DFT results

Q: What does DFT (PBEsol) give for monoclinic NaY2AgSe4 (#10) (remark: doubtful)?
A: The mean electron mass is 0.56 electron masses.

Task: estimate the r2SCAN+D4 result for rhombohedral CaAgSCl (#166).
Answer: mean electron mass 0.50 electron masses

Q: What does DFT (r2SCAN) give for tetragonal ScGaAl2N4 (#111)?
A: The mean electron mass is 0.31 electron masses.

Q: What does rMS-RPBEl give for trigonal CsKSeS (#156)?
A: The mean electron mass is 0.51 electron masses.

Task: estimate the DFT (PBEsol) result for GeBiO2I (I4mm) (remark: doubtful).
Answer: mean electron mass 0.27 electron masses

Q: What does DFT (r2SCAN) give for triclinic NaLa2TaS2O4 (#1) (remark: doubtful)?
A: The mean electron mass is 1.47 electron masses.

Task: estimate the DFT-LDA result for rhombohedral Al4As3Sb (#160).
Answer: mean electron mass 0.35 electron masses

Task: estimate the BEEF-vdW result for monoclinic CaAg2SiSTe3 (#8).
Answer: mean electron mass 0.17 electron masses

Task: estimate the DFT (PBEsol) result for orthorhombic BeZn2S3 (#44).
Answer: mean electron mass 0.23 electron masses

Q: What does r2SCAN+D3(BJ) give for rhombohedral calcium thioaluminate (#166)?
A: The mean electron mass is 0.30 electron masses.

Q: What does DFT (r2SCAN) give for TlZrS2Cl (P21/m) (remark: doubtful)?
A: The mean electron mass is 0.98 electron masses.

Q: What does r2SCAN+D3(BJ) give for CaZrO3 (R-3)?
A: The mean electron mass is 1.94 electron masses.